Within DFT-PBEsol, a neutral Cr-on-Si antisite in CrSi2 [Fddd] (36-atom cell) is found to have a net spin magnetic moment per cell of 2.012 Bohr magnetons and a maximum local spin moment of 1.769 Bohr magnetons. Within DFT-PBEsol, the point defect Mg_Ag (site 1 of 2) in AgCrTiS₄ [P2/m, no. 10] (site fraction 1/4) (remark: doubtful: the moment doesn't fit the electron count, so bands are partly filled on this k-mesh) is found to have a net spin magnetic moment per cell of 11.41 Bohr magnetons and a maximum local spin moment of 2.486 Bohr magnetons. Within rev-vdW-DF2, the point defect In_Zn in zinc dioxide [Pa3̄, no. 205] (site fraction 1/16) is found to have a net spin magnetic moment per cell of 1 Bohr magnetons and a maximum local spin moment of 0.397 Bohr magnetons. The point defect N_O in SrHOBr [P6₃mc, no. 186] (site fraction 1/8) was studied in DFT (r2SCAN), where its net spin magnetic moment per cell equals 1 Bohr magnetons. The point defect Vac_O[0] (5-fold site) in K₂BaMnV₂O₈ [P3̄m1, no. 164] (supercell size: 28 atoms) was studied in DFT-PBEsol, where its net spin magnetic moment per cell equals 10 Bohr magnetons and its maximum local spin moment equals 4.103 Bohr magnetons. Within PBEsol+D3(BJ), the point defect Ge_In (next to 4 As) in ordered InP₀.₅As₀.₅ [Pmn2₁, no. 31] (site fraction 1/16) (remark: doubtful: the moment doesn't fit the electron count, so bands are partly filled on this k-mesh) is found to have a net spin magnetic moment per cell of 0.546 Bohr magnetons and a maximum local spin moment of 0.050 Bohr magnetons. Fe substituting for Ga in wurtzite GaP [P63mc] (1 in 18) was studied in LDA+U+SOC, where its net spin magnetic moment per cell equals 4.979 Bohr magnetons, its maximum local spin moment equals 3.634 Bohr magnetons and its magnitude of the largest atomic orbital magnetic moment equals 0.086 Bohr magnetons. The point defect I_Se in kesterite-type copper zinc tin selenide (site fraction 1/20) was studied in DFT-PBEsol (remark: doubtful), where its net spin magnetic moment per cell equals 0.238 Bohr magnetons and its maximum local spin moment equals 0.031 Bohr magnetons.